First-principles data

At the RPBE level, the (001) surface of orthorhombic MgAg6Zn6 in Immm, #71 (remark: on the MgAg4 side of (001), with the saddle 0.99 eV below the gas) shows a barrier to splitting gaseous O2 in RPBE of 0.00 eV.
According to RPBE, the (0001) surface of trigonal Pt2InTe3 in P-3m1, #164 (remark: on (0001), next to In and Te) has a barrier to splitting gaseous O2 in RPBE of 1.21 eV and a transition-state energy for splitting O2 in RPBE of 1.21 eV.
According to RPBE, the (112) surface of orthorhombic Ca3Pd4As4 in Pmmm, #47 (remark: on (112)) has a barrier to splitting gaseous O2 in RPBE of 0.00 eV.
According to RPBE, the (101) surface of L10 MnPd (remark: on (101), nearest to Mn) has a barrier to splitting gaseous O2 in RPBE of 0.05 eV.
At the RPBE level, the (110) surface of cubic Pd13Te3 in Fd-3m, #227 (remark: on the Pd4Te side of (110), with the saddle 0.05 eV below the gas) shows a barrier to splitting gaseous O2 in RPBE of 0.00 eV.
At the RPBE level, the (104) surface of tetragonal Rh4In3Ga in P4/mmm, #123 (remark: on (104), nearest to Rh) shows a barrier to splitting gaseous O2 in RPBE of 0.01 eV.
According to RPBE, the (111) surface of L12 YPd3 in Pm-3m (remark: on (111), with the saddle 1.26 eV below the gas) has a barrier to splitting gaseous O2 in RPBE of 0.00 eV.
According to RPBE, the (131) surface of orthorhombic MnPd2 in Cmmm, #65 (remark: on (131), nearest to Mn) has a barrier to splitting gaseous O2 in RPBE of 0.06 eV.
At the RPBE level, the (301) surface of tetragonal MgPd4Au4 in I4/mmm, #139 (remark: on (301), next to Au, Mg and Pd) shows a barrier to splitting gaseous O2 in RPBE of 0.21 eV, a barrier to splitting adsorbed O2 in RPBE of 0.39 eV, a transition-state energy for splitting O2 in RPBE of 0.21 eV and an energy of O2's fragments side by side in RPBE of -1.40 eV.